iron cobalt boride Fe2CoB2 in P2/m, #10 | PBEsol+DMFT | largest screened d-shell local moment in the paramagnetic phase 1.124 Bohr magnetons | instantaneous d-shell moment (maximum over sites) 2.005 Bohr magnetons | mass enhancement m*/m 3.204
intermetallic Ta3Nb3Pt2 in R32, #155 | PBEsol+DMFT | largest screened d-shell local moment in the paramagnetic phase 0.141 Bohr magnetons | instantaneous d-shell moment (maximum over sites) 1.732 Bohr magnetons | mass enhancement m*/m 1.069